First-principles data

With rVV10, we obtain for a neutral Ti-on-Mo antisite (site 2 of 3) in TiMo3Te8 in Pmm2 (24-atom cell, from the pure elements) a formation energy of -0.60 eV.